Computed values

Q: What does transition-state theory on ωB97M-V//r²SCAN+rVV10 with a CCSD(T) cluster correction give for the reaction Si-H* + AlEt3 → Si-AlEt2* + C2H6 (ligand exchange on a hydrogen-ended surface) on Si(100)-(2×1), with one H on each dimer atom (1.18 nm² cell) (remark: not checked against measurements)?
A: The log₁₀ of the first-order rate constant for reaction from the adsorbed state, in s⁻¹, at 100 °C is -2.0, the log₁₀ of the first-order rate constant for reaction from the adsorbed state, in s⁻¹, at 200 °C is 1.1, the log₁₀ of the first-order rate constant for reaction from the adsorbed state, in s⁻¹, at 300 °C is 3.1 and the log₁₀ of the first-order rate constant for reaction from the adsorbed state, in s⁻¹, at 400 °C is 4.5.

Task: estimate the transition-state theory on HSE06-D3(BJ)//r²SCAN+rVV10 result for the reaction SiH4(g) → SiH3* + H* (dissociative adsorption) at neighbouring atoms of two dimers in one row (bare Ge and bare Ge) on clean Si(001) 2×1 (2.36 nm² slab cell) (remark: r2SCAN+rVV10 missed its lab check on barriers; a state with two lone dangling bonds may have a lower, spin-polarized form).
Answer: log₁₀ of the first-order rate constant for reaction from the adsorbed state, in s⁻¹, at 800 °C 9.1 and log₁₀ of the first-order rate constant for reaction from the adsorbed state, in s⁻¹, at 1000 °C 9.6

Task: estimate the transition-state theory on ωB97M-V//r²SCAN+rVV10 result for the reaction O-MoCl2(OH)2* + H2O → O-MoCl(OH)3* + HCl (co-reactant's ligand exchange; following O-H* + MoCl5 → O-MoCl4* + HCl and then O-MoCl4* + H2O → O-MoCl3(OH)* + HCl and then O-MoCl3(OH)* + H2O → O-MoCl2(OH)2* + HCl; the grafted Mo is bonded to one O of the surface) on SiO2(101) surface (α-cristobalite) bearing 4.9 OH/nm² as single silanols (1.63 nm² slab cell) (remark: r2SCAN+rVV10 missed its lab check on barriers; a lower path may exist; other bonds change too; the products lie above the transition state).
Answer: log₁₀ of the first-order rate constant for reaction from the adsorbed state, in s⁻¹, at 300 °C 5.7 and log₁₀ of the first-order rate constant for reaction from the adsorbed state, in s⁻¹, at 400 °C 6.7